Computed values

compound  symmetry  method  result
Cu1 O2 Pd1  Pmna  DFT (r2SCAN)  nearest neighbours (Cu–O) 1.95 Å; nearest neighbours (Pd–O) 2.02 Å
C<sub>12</sub>H<sub>8</sub>ClFN<sub>4</sub>O<sub>7</sub>  P-1  r²SCAN+rVV10  nearest neighbours (C–Cl) 1.72 Å
In3 Rh5  Cmmm  DFT (r2SCAN)  nearest neighbours (Rh–In) 2.68 Å; nearest neighbours (Rh–Rh) 2.75 Å
As3 P1 Sc8 Te4  R-3m  DFT (r2SCAN)  nearest neighbours (Sc–P) 2.65 Å; nearest neighbours (Sc–As) 2.70 Å; nearest neighbours (Sc–Te) 2.98 Å
As3 Ca1 Ni5  Cmcm  DFT (r2SCAN)  nearest neighbours (Ni–As) 2.25 Å; nearest neighbours (Ca–As) 3.07 Å
Al2 Ru1 Sc1  P2<sub>1</sub>/m  DFT (r2SCAN)  nearest neighbours (Ru–Al) 2.53 Å; nearest neighbours (Sc–Ru) 2.65 Å
P6 Y5 Zr1  C2/m  DFT (r2SCAN)  nearest neighbours (Zr–P) 2.72 Å; nearest neighbours (Y–P) 2.80 Å
Cu1 Na1 Se5 Zr2  Cmcm  DFT (r2SCAN)  nearest neighbours (Cu–Se) 2.40 Å; nearest neighbours (Zr–Se) 2.69 Å; nearest neighbours (Na–Se) 3.07 Å
Y3IrAg2In3  P-62m  DFT (r2SCAN)  nearest neighbours (Ir–In) 2.80 Å; nearest neighbours (Ag–In) 2.90 Å; nearest neighbours (Y–Ir) 3.00 Å
BaAcGa3O7  Cmm2  DFT (r2SCAN)  nearest neighbours (Ga–O) 1.80 Å; nearest neighbours (Ac–O) 2.45 Å; nearest neighbours (Ba–O) 2.69 Å
C<sub>21</sub>H<sub>15</sub>FO<sub>2</sub>  P2<sub>1</sub>  r²SCAN+rVV10  nearest neighbours (C–H) 1.08 Å; nearest neighbours (C–O) 1.22 Å; nearest neighbours (C–F) 1.35 Å; nearest neighbours (C–C) 1.38 Å
MgHfRhIn  P4mm  DFT (r2SCAN)  nearest neighbours (Hf–Rh) 2.73 Å; nearest neighbours (Mg–Rh) 2.76 Å; nearest neighbours (Mg–In) 3.10 Å